Simulation summary

dissociation of adsorbed HCOOH into adsorbed HCO and adsorbed OH on Ru(10-15) bearing 1.2 1,3-cyclohexadiene molecules per nm², 1.69 nm² cell, chd: 1,3-cyclohexadiene by harmonic transition-state theory on rev-vdW-DF2 (remark: this method missed its lab check on clean surfaces' barriers; any barrier to entering the layer is left out) => log10 of the reaction probability per collision from the gas (300 °C, if the layer doesn't block it) 0.0
decomposition of surface-bound MoF6 to surface-bound MoF5 and F on Mo(110) with 3.6 coadsorbed CH3 per nm², cell cross-section 1.12 nm^2 by harmonic transition-state theory on optB88-vdW//rev-vdW-DF2 (remark: the same calculation in rev-vdW-DF2 missed its lab check on clean surfaces' barriers; any barrier to entering the layer is left out; the saddle is mainly another motion than the bond's breaking; may be too fast, as any rise to the separated fragments isn't counted; further bonds break past the saddle) => log10 of the reaction probability per collision from the gas (300 °C, if the layer doesn't block it) 0.0
the reaction CH3CHCH2* → CH2CHCH2* + H* on Ni-terminated δ-Ni2Si(100) (axes b < a < c) precovered with 13.4 Si per nm², 1.05 nm² cell by harmonic transition-state theory on RPBE//rev-vdW-DF2 (remark: the barrier may be too high, as the path starts above the reactants' lowest state; the surface itself rearranges) => log10 of the reaction probability per collision from the gas (300 °C) -7.3
RuCl2(CO)3* → RuCl(CO)3* + Cl* on the Al-terminated RuAl(100) surface with 1.9 CH3CH(CH2)CH3/nm² preadsorbed, cell cross-section 1.07 nm^2 by harmonic transition-state theory on optB88-vdW//rev-vdW-DF2 (remark: the same calculation in rev-vdW-DF2 missed its lab check on clean surfaces' barriers; no saddle was found on the path; may be too fast, as any rise to the separated fragments isn't counted) => log10 of the reaction probability per collision from the gas (300 °C, if the layer doesn't block it) 0.0
dissociation of adsorbed HCOOH into adsorbed CHOH and O on the Rh(211) surface precovered with 1.7 MeCp ligands per nm², cell cross-section 1.78 nm^2 by harmonic transition-state theory on r²SCAN+rVV10//rev-vdW-DF2 (remark: the same calculation in rev-vdW-DF2 missed its lab check on clean surfaces' barriers; the layer has a lower arrangement that the search missed; any barrier to entering the layer is left out; the slab's lower magnetic state isn't used) => log10 of the reaction probability per collision from the gas (300 °C, if the layer doesn't block it) -1.6
reaction HCOOH* → HCO* + OH* on Ir(211) precovered with 1.6 (MeCp) per nm², cell cross-section 1.82 nm^2 by harmonic transition-state theory on r²SCAN+rVV10//rev-vdW-DF2 (remark: the same calculation in rev-vdW-DF2 missed its lab check on clean surfaces' barriers; any barrier to entering the layer is left out) => log10 of the reaction probability per collision from the gas (300 °C, if the layer doesn't block it) 0.0